## gaseous SiF3(acac), name: (acetylacetonato)trifluorosilane
ωB97M-V without VV10//ωB97X-D3(BJ) results
remark: not checked against measurements
mean static electronic polarizability: 13.6 Å³

## gaseous BF3(OH2), name: aquatrifluoroboron
ωB97M-V without VV10//ωB97X-D3(BJ) results
remark: not checked against measurements
mean static electronic polarizability: 3.72 Å³